* LuPd2Si2 (I4/mmm), neutral Pd(i), periodic cell with 25 atoms: DFT-PBEsol density of states within about 0.4 eV of the Fermi level 0.447 states/eV per atom
* SrAgO2 (P4/mmm), neutral Vac(Sr), periodic cell with 32 atoms: HSEsol density of states within about 0.4 eV of the Fermi level 0.172 states/eV per atom
* RhCo3Al4 (P4/mmm), Ni(Rh), 1/4 substitution: DFT (LDA) density of states within about 0.4 eV of the Fermi level 0.505 states/eV per atom, net spin moment of the cell 0.001 μB, largest spin moment on one atom 0.000 μB
* Hf2Mo3Cr (R-3m): WC density of states within about 0.4 eV of the Fermi level 0.650 states/eV per atom
* NbCo3Ni3Al (Amm2), Ga substituting for Al, 1 in 4: DFT-PBEsol density of states within about 0.4 eV of the Fermi level 1.041 states/eV per atom, spin polarisation near the Fermi level -33.08 %, net spin moment of the cell 10.29 μB, largest spin moment on one atom 0.849 μB
* TiSn3S4Se4 (Pm), Sb(Sn) (site 3 of 3), 1/6 substitution: rVV10 density of states within about 0.4 eV of the Fermi level 0.309 states/eV per atom
* Sc5Co2Au (Fmmm): DFT-PBEsol density of states within about 0.4 eV of the Fermi level 1.029 states/eV per atom
* Ti2CrIr (P4/mmm): DFT-PBEsol density of states within about 0.4 eV of the Fermi level 0.824 states/eV per atom
* CoNiZnGe (F-43m): DFT (r2SCAN) density of states within about 0.4 eV of the Fermi level 0.304 states/eV per atom, spin polarisation near the Fermi level 6.73 %, largest spin moment on one atom 1.259 μB
* Hf2Ni2Sn (P42/mnm), (100) surface plane, 3.5 Å slab: DFT-PBEsol density of states within about 0.4 eV of the Fermi level 1.054 states/eV per atom
* NbPd2 (Immm): DFT-PBEsol density of states within about 0.4 eV of the Fermi level 0.630 states/eV per atom
* RhNi7 (Fm-3m), Pd substituting for Ni (next to 10 Ni and 2 Rh), 1 in 28: DFT (r2SCAN) density of states within about 0.4 eV of the Fermi level 1.156 states/eV per atom, spin polarisation near the Fermi level -66.44 %, net spin moment of the cell 24.07 μB, largest spin moment on one atom 0.904 μB
* Hf3S2SeTe3 (Cm), Sc(Hf) (next to 2 S, 1 Se and 3 Te), 1/9 substitution: HSEsol density of states within about 0.4 eV of the Fermi level 0.122 states/eV per atom
* TiNbCN (C2/m): DFT (r2SCAN) density of states within about 0.4 eV of the Fermi level 0.370 states/eV per atom
* Ca2RhPt3Si4 (C222), Sr substituting for Ca, 1 in 6: hybrid DFT (HSE06) density of states within about 0.4 eV of the Fermi level 0.292 states/eV per atom
* YScSe2 (P4/mmm), Te(Se) (next to 2 Sc and 4 Y), 1/16 substitution: SOGGA density of states within about 0.4 eV of the Fermi level 0.577 states/eV per atom